## AuLiI2 (space group P-42m)
r2SCAN results
smallest direct gap of the r2SCAN band structure underlying the model: 1.90 eV

## RbKMg2F6 (space group Fm-3m)
r2SCAN results
smallest direct gap of the r2SCAN band structure underlying the model: 8.15 eV

## LiKTe (space group P6_3/mmc)
r2SCAN results
smallest direct gap of the r2SCAN band structure underlying the model: 2.96 eV